Q: What does DFT-r2SCAN give for high-pressure spodumene (LiAlSi2O6)?
A: The mean electron effective mass is 0.48 m_e.

Task: estimate the r2SCAN+U result for CsRb2MoF6 [P2_1/c].
Answer: mean electron effective mass 0.52 m_e

Q: What does r2SCAN+U give for BaNi2F8 [C2]?
A: The mean electron effective mass is 3.90 m_e.

Task: estimate the DFT-r2SCAN result for GdYO3 [Pnma].
Answer: mean electron effective mass 31.00 m_e

Task: estimate the DFT-r2SCAN result for LiEu2(CN2)I3 [Fd-3m].
Answer: mean electron effective mass 0.63 m_e

Task: estimate the r2SCAN+rVV10 result for IrHBr4 [C2/c].
Answer: mean electron effective mass 1.50 m_e

Q: What does DFT-r2SCAN give for AcGaIrO6 [P312]?
A: The mean electron effective mass is 1.60 m_e.

Q: What does r2SCAN+U+rVV10 give for Cs3Na3MnCl8 [R-3m]?
A: The mean electron effective mass is 0.49 m_e.